{"formula": "titanium(III) oxide", "sg": "Ia-3, no. 206", "case": "fixed Mn₂O₃ cell", "xc": "vdW-DF-C09", "magnetization M [μB/atom]": 0.34}
{"formula": "Mo2Co2Al", "sg": "Immm", "xc": "vdW-DF3-opt1", "volume per atom [Å3/atom]": 13.2}
{"formula": "HfBr₂I₂", "sg": "Cmmm, no. 65", "xc": "HSEsol", "theoretical lowest direct bandgap [eV]": 1.901}
{"formula": "HfZrO₂Se₂", "sg": "Pmm2, no. 25", "case": "8 GPa", "xc": "PBEsol", "remark": "doubtful", "static dielectric constant κ": 38.3}